{"formula": "wurtzite polymorph of Al0.75Sc0.25N with P substituting for 4.17 of every 100 anions", "case": "stress-free, single Al36Sc12P2N46 special quasirandom structure, collective polarization reversal through the hexagonal-BN-like intermediate", "xc": "LDA", "remark": "not checked against measurements", "ΔEsw (switching barrier) [meV per formula unit]": 144.1, "E_reversed − E_initial (dopants fixed in place) [meV per formula unit]": 33.6, "½ΔP on switching, c-axis component [μC cm⁻²]": 112.0}
{"formula": "wurtzite indium mononitride", "case": "O interstitial, +1 charge state with 1 unpaired spin, without phonon-carrier scattering, isotropic average", "xc": "HSE06 (partly with r2SCAN force constants) + T-matrix and Boltzmann transport", "remark": "the same calculation in r2SCAN missed its lab check on dopants that give free carriers; the defect's scattering is probably a little low; leaves out scattering by the defect's spin or reorientation; from a small supercell, whose images affect the defect strongly; rough, as an atom is too loosely held to be harmonic", "critical defect density nc for a 10% loss of lattice thermal conductivity (LTC) at room temperature [cm^-3]": 7.1e+18, "critical defect density nc for a 50% loss of lattice thermal conductivity (LTC) at room temperature [cm^-3]": 9.8e+19}